DFT results

Q: What does r2SCAN+U give for orthorhombic KBaMnO₄ in Pnma?
A: The rms displacement along one axis at 298 K (K) is 0.140 Å, the rms displacement along one axis at 298 K (Ba) is 0.100 Å, the rms displacement along one axis at 298 K (Mn) is 0.087 Å and the rms displacement along one axis at 298 K (O) is 0.133 Å.